solution-phase reaction S(O)2(OH)(OOH) + Si(OH)(SiH3)3 → H2SO4 + Si(OH)(SiH3)2(OSiH3) (solvent: water), 1 M undissociated species in pure water, implicit solvent only by ωB97M-V/SMD//B3LYP-D4 (remark: checked against only a few measurements) => ΔG_rxn at 25 °C -539.4 kJ/mol, ΔrE (electronic) -544.3 kJ/mol
HfO2 in the antipolar Pbca structure with a cation-site Ti doping level of 6.25%, epitaxially strained to the (001) plane of the polar phase at -1% biaxial strain, in its own lowest-energy orientation, single Hf30Ti2O64 SQS by r2SCAN+rVV10 => cell volume normalised by the number of cation sites 32.32 Å3, σin-plane, mean (+ tensile, − compressive) -3.0 GPa
reaction Ta((CH3)3CNH)(NH)* → Ta((CH3)3CNH)N* + H* on N-terminated ε-TaN(10-11) by harmonic transition-state theory on rev-vdW-DF2 (remark: this method missed its lab check on barriers) => log10 of the forward rate coefficient in s⁻¹ at 200 °C 6.6, log10 of the forward rate coefficient in s⁻¹ at 300 °C 7.8, log10 of the forward rate coefficient in s⁻¹ at 400 °C 8.6, log10 kb (s⁻¹ per site, unit coverages) at 300 °C 0.6
amorphous Si3N4 film surface with NH2 and NH site densities of 4.3 and 4.3 nm⁻², respectively, reaction ethanedithiol → C2H5S2* + H* (by S-H scission, opening one of the surface's Si-N bonds; ethanedithiol = 1,2-ethanedithiol), slab cell with a surface area of 1.16 nm² by rev-vdW-DF2//r2SCAN+rVV10 (remark: r2SCAN+rVV10 missed its lab check on barriers; a lower path may exist; its edge-sharing tetrahedra may be unusually reactive; one patch of a glass that a learned potential made; the slab has a lower form) => reaction barrier from the adsorbed state 0.53 eV, saddle-point energy relative to the isolated reactants -0.20 eV
Ru(0001), with a quarter layer of O in hcp hollows (2×2), N atom (in C4H12N2Si; bonded to 2 C and Si) of reacted SiH2(NMe2)2 (split into C4H12N2Si (on O and Ru) and 2 × H (on Ru)), coverage 0.99 per nm² by PBEsol ΔSCF on r2SCAN+rVV10 geometries (remark: its lab check passed, but had no case like this; other products may be lower) => N 1s core-level binding energy (CLBE, Fermi-level reference, aligned to one measured peak) 398.19 eV
gas-phase dissociative ionization e⁻ + Rh(CO)(CNMe) → Rh(CNMe) + CO⁺ + 2 e⁻, CNMe: methyl isocyanide by B2GP-PLYP-D3(BJ)//ωB97X-D3(BJ) (remark: not checked against measurements) => thermochemical threshold Eth(0 K) 15.98 eV
near-interfacial Si DB (back bonds to 2 O and 1 Si) in the SiO2/Si0.75Ge0.25(110) structure with Si0.75Ge0.25 constrained in-plane to the Si lattice, 1.4 Å into the amorphous SiO2 from interface 1, total charge 0, reaction: Si-H + H2O → Si-OH + H2 by HISS (remark: one path at one site in one model; not checked against measurements) => forward reaction barrier 1.88 eV
the reactant complex of the gas-phase reaction Si(OCH3)3(CH2CH2CH3) + SiH(OSiH3)3 → Si(OCH3)2(CH2CH2CH3)(Si(OSiH3)3) + CH3OH, singlet; second reactant: a molecular model of a hydride; surface modeled: silica by ωB97X-D3(BJ) => entropy change from the isolated reactants at 298 K and 1 bar -197.6 J/(mol K), Hirshfeld charge of the first reactant fragment 0.14 e
SiHMe3 adsorbed on Si(100)-(2×1), with one NH2 and one H on each dimer, and every NH2 on the same side of the row, coverage 0.85 per nm², intact by ωB97M-V//r2SCAN+rVV10 (remark: not checked against measurements) => adsorbate binding energy Eb (more negative = stronger binding) -0.45 eV
alpha-Al2O3 (R-3c), Sb on Al's site, net spin 1 μB at charge -1 and 0 μB at charge -2 by HISS => ΔQ (-1/-2) 2.67 amu^½ Å, largest atom displacement on changing charge state, -1/-2 0.31 Å
V_O with added N near the a-Al2O3/a-In3GaZn2O8 interface, z = 6.7 Å into amorphous In3GaZn2O8, with z = 0 at interface 2 by HISS (remark: one site in one model; the defect moves or rebonds away from this site; a lower structure may be missing; not checked against measurements) => binding energy of N relative to a free N atom (positive if bound), charge state +2 before and after binding 1.04 eV, binding energy of N relative to a free N atom (positive if bound), Fermi level at the CBM of amorphous In3GaZn2O8 3.39 eV
the gas-phase reaction Co(acac)3 + H2O → Co(OH)(acac)2 + Hacac, acac: acetylacetonato by ωB97M-V => modulus of the imaginary harmonic frequency of the transition structure 801 1/cm, O···H separation in the TS structure for the bond undergoing scission 1.296 Å, Co···O separation in the TS structure for the bond undergoing scission 2.033 Å, RTS(O-H) for bond formation 1.146 Å, RTS(Co-O) for bond formation 1.896 Å